First-principles data

When La3FeO6 (space group Cmc21) is calculated with r2SCAN+U, the largest atomic moment is 3.74 μB, the magnetisation is 0.37 T and the lead of parallel spins over the best other order is 1 meV per magnetic atom.

We ran r2SCAN, of the electrons alone, at long wavelengths on monoclinic AgGaS3Zn (space group Cm, #8) and found that its birefringence is 0.055 and its refractive index is 2.457.